First-principles data

formula & symmetry & case & theory & remark & static dielectric constant \\
\hline
Cs2ZrCl6 & P-3m1 & - & r²SCAN & - & 7.1 \\
AgLi$_{2}$NaI$_{4}$ & #121 & -4.5% uniaxial strain along [110], other dimensions held & r²SCAN & - & 4.9 \\
Zn$_{2}$Cd$_{2}$MgSe$_{5}$ & #160 & - & GGA-PBEsol & doubtful & 10.0 \\
InBa$_{2}$KBr$_{6}$ & #146 & - & GGA-PBEsol & - & 8.0 \\